| crystal | space group | system | method | remark | result | measured |
|---|---|---|---|---|---|---|
| C3N6Sc2 | R-3c | 600 K | r2SCAN | - | lattice part of the thermal conductivity along c 5.2 W/(m·K) | - |
| Al2CaPt | R3m | - | r2SCAN | - | platinum electric field gradient (Vzz) 26.6 ×10²¹ V/m²; asymmetry parameter of the electric field gradient at Pt 0.00 | - |
| Bi3AsS6 | Cmc21 | - | r2SCAN + SOC | The undoped crystal's own electrons and holes change the coefficient by 10 μV/K or more up to 10¹⁸ per cm³ at 900 K, and the second set's often at heavier doping and lower temperature too. Those values hang on the gap, and on giving electrons and holes the same relaxation time. r2SCAN usually makes a gap too narrow. HSE06 gives these bands a gap of 1.39 eV | Seebeck coefficient S of the undoped material at 600 K 19 μV K⁻¹ | - |
| Ag2AuS4Si | I-42m | - | r2SCAN | - | silicon electric field gradient (Vzz) 0.10 ×10²¹ V/m² | - |
| Ca2GaNi16 | R3m | - | r2SCAN + SOC | - | magnetocrystalline anisotropy energy per unit volume 0.45 MJ/m³; E_MAE 0.041 meV per magnetic atom; μ₀H_a 2.7 T; dimensionless magnetic hardness (κ) 1.81; theoretical maximum energy product 34 kJ/m³ | - |
| Ni5Pt6W | Immm | - | r2SCAN | - | asymmetry parameter of the electric field gradient at W 0.36 | - |
| Cs3Ag2YF9 | P-3m1 | - | HSE06 | - | largest unsigned sphere-projected magnetic moment among silver sites 0.33 μB; largest unsigned sphere-projected magnetic moment among fluorine sites 0.19 μB | - |
| IrLiSn4 | I4/mcm | - | r2SCAN | - | iridium electric field gradient (Vzz) 0.29 ×10²¹ V/m²; asymmetry parameter of the electric field gradient at Ir 0.00 | - |
| CoIrMnW | Pmmm | - | r2SCAN | - | magnitude of CQ(Ir) 161 MHz; highest Ir NQR frequency 87.1 MHz | - |
| Ba5Nb2O10 | Cmc21 | electrons | HSE06 + SOC | - | thermoelectric power at 300 K and a carrier density of 1e+18 cm⁻³ -498 μV K⁻¹; thermoelectric power at 300 K and a carrier density of 1e+19 cm⁻³ -303 μV K⁻¹; thermoelectric power at 300 K and a carrier density of 1e+20 cm⁻³ -131 μV K⁻¹; thermoelectric power at 300 K and a carrier density of 1e+21 cm⁻³ -42 μV K⁻¹ | - |
| ILi | Fm-3m | - | LAK | - | C33 30.6 GPa; C44 15.1 GPa; C66 15.1 GPa | C44 14.07 GPa (NaCl structure, single crystal, 298 K, adiabatic, ultrasonic) |
| CsBa2Nb3O10 | P4/mmm | - | r2SCAN + SOC | - | relaxation-time-normalized electrical conductivity of the undoped crystal parallel to the a axis at 900 K 0.00013 ×10¹⁸ per Ω m s | - |
| AlLiSe2 | Pna21 | - | r2SCAN | - | hole polaron effective mass 1.7 m_0 | - |
| Co2Ir2TaZn2Zr | P-4m2 | - | r2SCAN | - | iridium electric field gradient (Vzz) 2.33 ×10²¹ V/m²; asymmetry parameter of the electric field gradient at Ir 0.64; magnitude of CQ(Ir) 46.0 MHz; highest Ir NQR frequency 24.5 MHz | - |
| skutterudite LaOs4Sb12 | - | - | revTPSS | - | formation energy -0.20 eV per atom | - |
| Sb2Sr | P21/m | holes | r2SCAN + SOC | The undoped crystal's own electrons and holes change the coefficient by 10 μV/K or more up to 10¹⁹ per cm³ at 300 K, up to 10²⁰ at 600 K and up to 10²⁰ at 900 K, and the second set's often at heavier doping and lower temperature too. Those values, of which some even have their sign reversed, hang on the gap, and on giving electrons and holes the same relaxation time. r2SCAN usually makes a gap too narrow | thermoelectric power at 300 K and a carrier density of 1e+18 cm⁻³ 16 μV K⁻¹ | - |
| VAuZn | Cmcm | 197Au Mössbauer spectrum | r2SCAN | - | Au Mössbauer ΔEQ -1.80 mm/s; gold electric field gradient (Vzz) -16.0 ×10²¹ V/m²; asymmetry parameter of the electric field gradient at Au 0.60 | - |
| Ba3O4Sr | Cmmm | La-on-Ba substitution (LaBa), Wyckoff position 4f (0.25, 0.25, 0.5), growth conditions most favorable for the defect | r2SCAN with HSE06 band edges | further charges may be stable | formation energy for EF in the middle of the band gap -1.70 eV | - |
| Nb2O8PuRb3 | P-3m1 | - | r2SCAN+U | - | E_above_hull 3 meV atom⁻¹ | - |
| AgBaSr | C2/m | - | r2SCAN | - | plasma frequency ωp 2.06 eV; rms electron group velocity at EF 2.94 ×10⁵ m/s; resistivity–mean free path product (ρλ) 37.3 ×10⁻¹⁶ Ω m²; minimum plasma frequency 1.47 eV; ωp,max 2.48 eV; ρλ product along the best axis 27.6 ×10⁻¹⁶ Ω m² | - |
| Cd2O7Re2 | Fd-3m | - | PBEsol | - | local spin moment on Re 0.00 μB | - |
| AuGdZn2 | Cmcm | - | r2SCAN | - | gold electric field gradient (Vzz) 12.7 ×10²¹ V/m²; asymmetry parameter of the electric field gradient at Au 0.89 | - |
| AgZn2GaSe4 | Pm | - | r2SCAN | - | rms vibrational amplitude of Ag in the a direction at 298 K 0.155 Å; r.m.s. amplitude of vibration of silver parallel to the b axis at 298 K 0.226 Å; rms displacement of Ag along c at 298 K 0.178 Å; rms vibrational amplitude of Zn in the a direction at 298 K 0.125 Å; r.m.s. amplitude of vibration of zinc parallel to the b axis at 298 K 0.124 Å; rms displacement of Zn along c at 298 K 0.137 Å | - |
| CoMgO12P4 | C2/c | 600 K | r2SCAN+U | - | 4ph percentage of the scattering rate of heat-carrying modes 29; off-diagonal contribution to lattice thermal conductivity in percent 41 | - |
| CSi | F-43m | vacancy-mediated N diffusion on the Si sublattice, 3C, q = -1, unpaired electrons: 2 | HSE06 | - | 3D migration energy barrier Em 6.09 eV; energy of the highest-lying transition state in which the impurity atom moves 6.09 eV | - |
| tetragonal CuAlSe2(110)/cubic Si(110) interface | - | - | r2SCAN+rVV10 with HSE06 band edges | not checked against measurements | electron barrier from Si into CuAlSe2 0.46 eV | - |
| CaAlTaO5 | C2/c | W on Ta's site, in the growth that favours it most | r2SCAN with HSE06 band edges | further charges may be stable | formation energy at the VBM for charge state +1 -3.09 eV; formation energy at the VBM for charge state 0 0.95 eV; formation energy at the VBM for charge state -1 5.61 eV; formation energy at the VBM for charge state -2 10.91 eV; formation energy at the VBM for charge state -3 17.24 eV | - |
| CrTe4Zr | P2/m | - | r2SCAN + SOC | - | orbital moment μL of Cr for spins parallel to [1 0 0.80] 0.037 μB; orbital moment μL of Zr for spins parallel to [1 0 0.80] 0.008 μB; μ_orb of Cr (spins ∥ b) 0.037 μB; μ_orb of Zr (spins ∥ b) 0.012 μB | - |
| FeMnV6 | I4/mmm | - | r2SCAN + SOC | - | orbital magnetic moment of manganese with spins along c 0.008 μB; orbital magnetic moment of iron with spins along c 0.036 μB; orbital moment μL of Mn for spins parallel to the a axis 0.008 μB; orbital moment μL of Fe for spins parallel to the a axis 0.038 μB | - |
| zinc-blende GaSb | F-43m | Be on Ga's site next to a vacancy of Ga | HSE06 | Be_Ga–v_Ga can rearrange into a lower defect; another spin is within 0.1 eV | total magnetisation (charge state -2) 2 μB | - |
| BaGeP2 | I-42d | - | r2SCAN+rVV10 | - | √⟨u²⟩ per Cartesian component for Ba at 298 K 0.112 Å; √⟨u²⟩ per Cartesian component for Ge at 298 K 0.091 Å; √⟨u²⟩ per Cartesian component for P at 298 K 0.108 Å | - |
| Ca3PtZn8 | R-3m | - | r2SCAN | - | platinum electric field gradient (Vzz) -9.66 ×10²¹ V/m²; asymmetry parameter of the electric field gradient at Pt 0.00 | - |